Calculated properties

At the rev-vdW-DF2 level, Rb₂KI₂ (P3m1, no. 156) shows a magnetic moment of 0.00 μB/atom.
According to r2SCAN+rVV10, Mg₅CrAs₄ (P3̄m1, no. 164) has a volume of 20.5 Å³/atom.
At the r2SCAN meta-GGA level, SrCoPdP₂ (C2/m, no. 12) shows a formation energy of -0.72 eV/atom.
According to vdW-DF-cx, GaSe (Pbca, no. 61) has a calculated least direct gap of 1.50 eV. Experiment gives GaSe (mixed γ-ε) a smallest direct gap of 2.13 eV (single crystal, 1.5 K, at zone centre, mixed γ-ε stacking, exciton series fit).
At the r2SCAN meta-GGA level, Sr₂CuO₃ (Immm, no. 71) shows a shear modulus of 61 GPa and a Young's modulus of 153 GPa.
According to r2SCAN meta-GGA, Mg₆Ga₂O₉ (R3̄m, no. 166) has a formation energy of -2.68 eV/atom.
According to PBEsol+DMFT at 600 K with a fixed double counting, MnFeB₂ (Amm2, no. 38) (double counting: fixed, bands: pbesol, kelvin: 600) has a magnetic ions' share of the states at the poorer edge of the gap by DMFT, taken as 0 if there is no gap or a wide band sets it of 0.00 %.
According to r2SCANh, Na₂UO₄ (Fd3̄m, no. 227) has a calculated band gap of 2.39 eV.
At the r2SCAN+rVV10 level, BiCuInSe4 (I-4m2) shows a calculated band gap of 0.00 eV.
According to r2SCAN+rVV10, NiFeAl₂S₅ (C2/m, no. 12) has a formation energy of -0.87 eV/atom.
At the r2SCAN meta-GGA level, InVO₃ (Pm3̄m, no. 221) (remark: the magnetic order is undecided) shows a largest atomic moment of 0.85 μB, a magnetisation of 0.25 T, a size of the spin polarisation at Fermi level of 44 % and a lead of parallel spins over the best other order of 3 meV per magnetic atom.
According to spin-polarised G0W0 from HSE06 (with r2SCAN+U's spin-orbit coupling added), spinel CuFeCr₄S₈ has a splitting of the conduction edge between the spins by G0W0 from HSE06 with spin-orbit coupling of 0.83 eV, a band gap by G0W0 from HSE06 with spin-orbit coupling of 1.03 eV and a margin from the conduction edge up to the lowest empty d level by G0W0 from HSE06 with spin-orbit coupling of 0.00 eV.
At the r2SCAN meta-GGA level, the (111) surface plane of LaTh₂Mn₃C₆ (Amm2, no. 38) shows a surface energy of 1.69 J/m2.
According to r2SCAN meta-GGA, the (101) surface plane of Fe₂NiPt (P4/mmm, no. 123) has a surface energy of 2.19 J/m2.
At the r2SCAN meta-GGA level, MgNb3Mn3Be5 (P3m1) shows a volume of 12.6 Å³/atom.
At the r2SCAN meta-GGA level, La₄RuPt₃ (Pmm2, no. 25) shows a bulk modulus of 84 GPa.
At the r2SCAN+rVV10 level, YIn₂N₃ (P3̄m1, no. 164) shows a formation energy of -0.69 eV/atom.
At the r2SCAN meta-GGA level, the (111) surface plane of MgCu (Pm3̄m, no. 221) shows a surface energy of 1.24 J/m2.
At the r2SCAN+rVV10 level, NiGaTe₂ (P3m1, no. 156) shows a magnetic moment of 0.00 μB/atom.
At the r2SCAN meta-GGA level, Zr₅Co₂Pd₁₃ (P4/m, no. 83) shows a volume of 15.6 Å³/atom.
According to r2SCAN+U+rVV10, Bi₂Co₂O₅ (I4̄, no. 82) has a formation energy of -1.17 eV/atom.
At the r2SCAN meta-GGA level, Be₁₉N₁₂S (P6₃/mmc, no. 194) shows a formation energy of -1.02 eV/atom.
At the r2SCAN+rVV10 level, hexagonal CoSe (remark: the magnetic order is undecided) shows a largest atomic moment of 1.50 μB, a magnetisation of 0.52 T, a size of the spin polarisation at Fermi level of 9 % and a lead of parallel spins over the best other order of 8.7 meV per magnetic atom.
According to r2SCAN meta-GGA, ThFe₂GaC (Cmcm, no. 63) has a density of 9.13 g/cm³, an energy above competing phases of 53 meV/atom, a cohesive energy of 5.43 eV/atom and a states at Fermi level of 0.32 per eV per atom.
At the r2SCAN meta-GGA level, K₂ReCl₂F₄ (P4₂/mnm, no. 136) shows a volume of 22.2 Å³/atom.
According to r2SCAN meta-GGA, Fe₂Co₃Ge (P3̄m1, no. 164) has a volume of 11.6 Å³/atom.
According to r2SCAN meta-GGA, AuSn₅Ge (P1, no. 1) (ISPIN = 1) has a volume of 29.9 Å³/atom.
At the r2SCAN+rVV10 level, AgGaPo2 (P3m1) shows a formation energy of 0.01 eV/atom.
According to r2SCAN meta-GGA, Ni₂FeGa (Fm3̄m, no. 225) has a magnetic moment of 0.94 μB/atom. Measurements on Ni2FeGa (orthorhombic martensite) find a saturation moment per atom of 0.792 μB (5 K).
At the HSE06 hybrid DFT level, Cr2Se2S (C2/c) shows a calculated band gap of 0.69 eV.
At the r2SCAN+rVV10 level, BiSi₂Se₆ (P1̄, no. 2) shows a formation energy of -0.44 eV/atom.
According to HSE06 hybrid DFT, Sc₂BC₂F (Pnma, no. 62) has a calculated band gap of 0.73 eV.